DFT results

As4 B2 Ga1 In1 (space group Cm, no. 8) by hybrid DFT (HSE06) → theoretical lowest direct bandgap 0.892 eV, 50th-percentile optical transition energy 4.800 eV